Simulation summary

[rVV10] SnTiNb2S8 [C2], 2D form, 1 layer: electronic DOS in a window of about ±0.2 eV centered on the Fermi energy = 0.364 states/eV per atom
[HSE06 hybrid DFT] Hf5RhSb2 [I4/mcm], (100) facet, 10.9 Å film (remark: doubtful: it includes the strain energy of another functional's geometry): surface energy = 1.3 J/m^2
[r2SCAN meta-GGA] Nb6MoRu [Pm-3], Ta substituting for Nb (Ta_Nb), 1 in 24: lattice parameter a = 5.175 Å, average distance from the impurity site to the 14 nearest atoms = 3.003 Å, ΔV/V (per-atom volumes) = -0.001 %
[r2SCAN meta-GGA] TiWRu3Co3 [P-4m2]: V/N = 13 Å^3/atom